[r2SCAN with HSE06 band edges] Li3P7 (#19), Ge_P center, at (0.03, 0.94, 0.57), Wyckoff 4a (remark: further charges may be stable): acceptor ionization energy (0/−) = 0.67 eV, charge-state transition level (0/−) under the CBM = 1.87 eV
[r2SCAN] YRu4Sn6 (#121), (110) surface, outermost layer YRu2Sn2, subsurface RuSn: work function φ = 4.1 eV
[r2SCAN+U] AgMoF6 (#2), (010) surface, outermost layer F, subsurface 2 F, from the bulk band edges: electron affinity χ = 5.8 eV
[r2SCAN with HSE06 band edges] spinel MgSc2S4, Nd_Sc center, at the defect's most favorable μ limit: E_form at the VBM (q = +2) = 1.64 eV, E_form at the VBM (q = 0) = 0.70 eV